Simulation summary

methylated amorphous SiO2 (a model of SiOCH), with 2.8 Si-CH3 and 1.4 OH per nm², carrying the product of O-H* + Ru(tmm)(CO)3 → O-Ru(CO)3(tmm·H)*, reaction Ru(CO)3(tmm·H)* + H2 → RuH(CO)3* + tmm·H2, 1.45 nm² supercell
functional: rev-vdW-DF2//r2SCAN+rVV10
remark: not checked against measurements; one patch of a glass that a learned potential made; the precursor's own reaction is doubtful; the slab may have a lower form
transition-state energy relative to the adsorbed state: 1.20 eV
TS energy relative to separated reactants: 1.14 eV
ΔE_rxn (separated reactants → adsorbed products): -0.59 eV
reaction energy from the separated reactants to the separated products: 0.78 eV
ΔEr for non-interacting reactants going to non-interacting products, with the surface annealed: 0.64 eV
E_des of the gaseous product: 1.36 eV

Lu-substituted AlN in the layered hexagonal phase, kept flat, with Lu at 8.33% cation-site occupancy, film constrained in plane to the (0001) net of the wurtzite phase, equibiaxial strain 0%, alloy modeled by one Al₄₄Lu₄N₄₈ SQS
functional: HSE06 on r2SCAN+rVV10 geometries
remark: not checked against measurements
valence band maximum relative to that of the wurtzite film, aligned at the anions: 1.43 eV
anion-aligned CBM shift from the wurtzite film: 0.29 eV

OH-functionalized (0001) surface of 4H-SiC (one Si–OH bond per top Si atom), etch step (*C)3Si(OH) + HBr(g) → (*C)3SiBr + H2O(g) (HBr replacing OH), 0.98 nm² surface cell
functional: HSE06-D3(BJ)//r2SCAN+rVV10
remark: on the hexagonally stacked one of this polytype's two terraces
calculated HOMO–LUMO gap of the thin slab before the step, including surface states: 3.38 eV
E_HOMO − E_vac of the slab before reaction: -6.29 eV
LUMO level of the slab before the etch step (E_vac = 0): -2.91 eV
calculated E_LUMO − E_HOMO of the reacted thin slab (surface states counted, any gas product removed): 3.37 eV
highest occupied orbital energy ε_HOMO of the slab relative to E_vac (post-step, any volatile product removed): -6.46 eV
vacuum-referenced energy of the slab's lowest unoccupied state after reaction and desorption of any volatile product: -3.09 eV

Br atom elimination from NbOBr₂ upon gas-phase electron capture to leave the NbOBr⁻ anion
functional: PBE0-D3(BJ)//ωB97X-D3(BJ)
remark: not checked against measurements
thermodynamic threshold (T = 0 K): 2.40 eV

cubic Y2O3 (space group Ia-3), interstitial H, charge -1, C3 symmetry, local vibrational mode: the 2nd highest of 2
functional: HSE06 at r2SCAN's lattice
ν_harm: 994 cm^-1

gas-phase silylation reaction SiCl(CH₃)₃ + SiH₄ → CH₃SiCl(CH₃)SiH₃ + CH₄
functional: ωB97X-D3(BJ)
length of the reacting Si–C bond in the first reactant: 1.86 Å
Si-C Mayer BO (reacting bond, reactant 1): 1.15
net charge on the Si atom in reactant 1 by Hirshfeld partitioning: 0.39 e
R_H–Si (reacting bond in reactant 2): 1.48 Å
MBO of the reacting H–Si bond in reactant 2: 0.96

oxidative addition IrCl(CO)₃(g) + SiH₄(g) → IrH(SiH₃)Cl(CO)₃(g)
functional: transition-state theory with Eckart tunneling on PW6B95-D3(BJ)//ωB97X-D3(BJ)
remark: the same calculation in ωB97M-V missed its lab check on rates; may be far slower at low pressure
log10 rate constant (cm3 molecule-1 s-1, 100 °C, high-P limit): -15.8
log10 rate constant (cm3 molecule-1 s-1, 200 °C, high-P limit): -15.2
log10 rate constant (cm3 molecule-1 s-1, 300 °C, high-P limit): -14.8
log10 rate constant (cm3 molecule-1 s-1, 400 °C, high-P limit): -14.4

Ru(acac)3 adsorbed on Ru(0001) precovered with 5.7 NH per nm², 1.59 nm² cell, acac: acetylacetonate
functional: RPBE//rev-vdW-DF2
remark: the same calculation in rev-vdW-DF2 missed its lab check on clean surfaces
E_ads (negative if bound): 2.17 eV
E_ads − E_ads(clean surface), positive if weaker: 1.12 eV

[LaF₃(OH)(H₂O)₃]- in aqueous media, distorted capped trigonal prismatic, singlet
functional: ωB97M-V/SMD//B3LYP-D4 with no outer waters
IAO-derived charge on the lanthanum atom: 1.72 e
⟨q_IAO⟩ of the F ligands: -0.70 e
IAO charge per coordinated H2O (avg.): -0.01 e
IAO partial charge of the OH ligand: -0.60 e
IAO partial charge of the most positively charged hydrogen atom: 0.410 e

a-InGaO (In:Ga = 1:2), In atom (bonded to 5 O; 3.72 Å from the defect) at interstitial H (charge +1; as a hydroxyl; nearest metals Ga at 2.3 Å, In at 2.5 Å, Ga at 2.7 Å, Ga at 2.8 Å and In at 3.1 Å)
functional: r²SCAN
remark: such values missed their lab check, which had only other elements; a learned potential made the glass
¹¹⁵In NMR quadrupolar coupling parameter C_Q: 353 MHz
EFG asymmetry parameter η: 0.79

Si dangling bond (backed by two Si and one O) with added Cl near the interface of La-doped HfO2/SiO2 on Si(001), 0.4 Å inside the Si from interface 4, where its bottom (001) surface meets SiO₂
functional: HISS
remark: one site in one model; the site was built around H, so may be tight; a lower structure may be missing; not checked against measurements
reaction energy ΔE for passivation with a reservoir of Cl₂ molecules (Fermi level in the middle of the silicon band gap, negative when exothermic): -3.19 eV
E(products) − E(reactants) for passivation by HCl yielding 1/2 H₂, with εF at silicon midgap: -2.17 eV

monoclinic HfO₂ (space group P2₁/c), defect pair of the hydrogen interstitial and titanium incorporated on the hafnium sublattice (Hᵢ–Ti_Hf), charge 0, spin 1/2, about C1 symmetry, nucleus: O with 1 H at 0.99 Å, 1 Ti at 2.15 Å and 2 Hf at 2.18 to 2.25 Å, 2.15 Å from the atom with the most spin
functional: PBEsol on HSE06 geometries
¹⁷O isotropic hyperfine coupling constant: 3.19 MHz
¹⁷O anisotropic HFCC A_aniso (A∥ = A_iso + 2A_aniso): -0.89 MHz
quadrupolar coupling constant χ of oxygen-17: -5.37 MHz
atomic spin population (Voronoi partitioning): 0.006 electrons

a-InZnO (In:Zn = 5:1), In atom (bonded to 5 O; 3.59 Å from the defect) at an O vacancy holding one H (charge +1; as H on metal; the missing O was bonded to 1 In and 2 Zn; nearest metals In at 1.8 Å, Zn at 2.1 Å, Zn at 2.7 Å, In at 3.6 Å and In at 3.6 Å)
functional: LAK on r2SCAN geometries
remark: such values missed their lab check, which had only other elements; a learned potential made the glass
¹¹⁵In NMR quadrupolar coupling parameter C_Q: 159 MHz

P-4m2 Si₃Ge with 2.08% of the Si atoms replaced by P (7.5×10²⁰ cm⁻³), ordered alloy, periodic array of neutral dopants, site beside 4 Si, at the undoped r2SCAN lattice, site symmetry -42m, no spin-orbit coupling
functional: LAK on r2SCAN geometries
remark: not checked against measurements; another form is close in energy, and other methods may prefer it; the sampled k-points may miss some valleys
Fermi level position above the CBM: 0.315 eV

trigonal YOF, silicon interstitial (Siᵢ)
functional: r²SCAN
remark: the guest may have taken a host atom's site
nearest-neighbour Si–O distance, charge state +4: 1.63 Å

the gas-phase dissociation Si(nPr)Cl2 → SiCl2 + nPr
functional: ωB97M-V//ωB97X-D3(BJ)
remark: not checked against measurements
bond dissociation energy (BDE) at 0 K: 1.78 eV

amorphous carbon-doped silicon oxide (SiCOH) with a methyl/Si molar ratio of unity (represented by Si₂₂C₂₂O₃₃H₆₆), one HF molecule, diffusion bottleneck in a single cell, its center 1.2 Å from the closest atom of the guest-free glass, closest contact d(H–O) = 1.58 Å
functional: rev-vdW-DF2 on r2SCAN+rVV10 geometries
remark: not checked against measurements; the glass is a bond-switching model; one of the path's saddles is unconfirmed, so the barrier may be too low; a lower path may be missing
gas permeation barrier, taken as the maximum insertion energy along the easiest path through the glass with respect to the free gas: -0.12 eV
energy barrier for diffusion along the easiest path through the glass (highest point minus lowest-energy site): 0.39 eV

bare Si(100)-p(2×2) surface with asymmetric dimers, one impact of a neutral 50 eV Ar atom, incident along the normal, aimed at a point 0.1 Å from the middle of the widest gap between the top atoms, on a line that passes 2.00 Å from Si 1.4 Å below the top and 0.10 Å from Si 2.7 Å below the top, slab at 0 K, at the moment of the greatest force on the projectile
functional: r2SCAN molecular dynamics
remark: one trajectory, not a mean
net force on the projectile: 71.1 eV/Å
separation between the projectile and its nearest Si neighbour: 1.37 Å
E_kin of the projectile: 13.54 eV

conversion of adsorbed H₂O and adsorbed chlorine into adsorbed HCl and adsorbed OH on Cu(111)
functional: harmonic transition-state theory on r2SCAN+rVV10//rev-vdW-DF2
remark: the same calculation in rev-vdW-DF2 missed its lab check on barriers
log10 of the forward rate constant in s⁻¹ at 200 °C, per site at unit coverages: 0.6
log10 of the forward rate constant in s⁻¹ at 300 °C, per site at unit coverages: 2.7
log10 of the forward rate constant in s⁻¹ at 400 °C, per site at unit coverages: 4.2
log10 of the reverse rate constant in s⁻¹ at 300 °C, per site at unit coverages: 12.3

wurtzite GaN (space group P63mc), Cu on Ga's site, net spin 1 μB at charge -1 and 0 μB at charge -2
functional: r²SCAN
remark: such energies were too low in their lab check
vertical photoionization energy for electron emission from charge state -2: 0.49 eV
vertical photoluminescence energy for hole capture at charge -2: 1.88 eV

elementary step CH₃CCH* + * → CH₂CCH* + H* on RuAl(100) with Al termination
functional: harmonic transition-state theory on rev-vdW-DF2
remark: this method missed its lab check on barriers; the program warned about an electronic state
log₁₀ of the forward rate constant kf (s⁻¹) at 200 °C: -1.3
log₁₀ of the forward rate constant kf (s⁻¹) at 300 °C: 1.1
log₁₀ of the forward rate constant kf (s⁻¹) at 400 °C: 2.8

reaction 13/15 Al3Ta(s) + TaF5(g) → 14/15 Ta2Al(s) + 5/3 AlF3(s)
functional: RPBE//rev-vdW-DF2
remark: this method missed its lab check, putting depositions too far uphill
ΔE_elec of reaction: -3.37 eV
reaction free energy at 200 °C with each gas at 1 bar: -2.15 eV
reaction free energy at 300 °C with each gas at 1 bar: -1.91 eV
reaction free energy at 400 °C with each gas at 1 bar: -1.67 eV

wurtzite ZnO (space group P6₃mc), nitrogen incorporated on the oxygen sublattice (N_O), overall spin moment 1 μB when the defect charge is 0, 0 μB when it is -1
functional: DD-r2SCAN
remark: this level is far from its measurements
charge-state transition level (0/−1) referenced to the VBM: 1.94 eV
charge-state transition level (0/−1) under the CBM: 1.41 eV
lab value: ZnO (P63mc): defect level above the valence band = 1.45 eV (single crystal, for N, deep acceptor, N on O site, charge transition level, excitation photoluminescence)

gaseous CFBrI, name: bromofluoroiodomethyl radical
functional: PBE0-D3(BJ)//ωB97X-D3(BJ)
first adiabatic ionization energy: 7.85 eV